First-principles data

crystal	symmetry	case	method	result
Br6 Ca1 Pb1 Rb2	C2/m	-	r2SCAN+rVV10	ΔH_f -1.83 eV/atom
In4 Ir1 K1	P4/nbm	no spin	DFT-r2SCAN	D_calc 6.49 g/cc; cohesive energy (E_coh) 3.06 eV/atom; electronic density of states at the Fermi level N(E_F) 0.587 per eV per atom
Bi4Te3Se3	R-3m	-	r2SCAN+rVV10	mean atomic volume 32.1 Å^3/atom
CoMnF8	P-1	element: Li	DFT-r2SCAN	average Li binding energy at interstitial sites 5.96 eV/atom; average Li intercalation voltage 5.96 V; volume expansion upon Li insertion 5.9 %; incorporated Li content x (atoms/f.u.) 1; energy above competing phases after full Li insertion 60 meV/atom
Ir1 Ni5 Si1 Ta1	P4/mmm	-	DFT-r2SCAN	net magnetic moment μ 0.00 Bohr magnetons per atom
Ba1 Ga2 Ge1 Te6	P1	-	DFT-r2SCAN	D_calc 5.30 g/cc; cohesive energy (E_coh) 3.17 eV/atom
Bi2 Li1 Na2 Sc1	P-4m2	-	r2SCAN+rVV10	D_calc 4.89 g/cc; ΔE vs. competing phases 41 meV/atom; cohesive energy (E_coh) 2.81 eV/atom
In1 Ru2 Zr1	Fm-3m	-	DFT-PBEsol	ΔH_f -0.36 eV/atom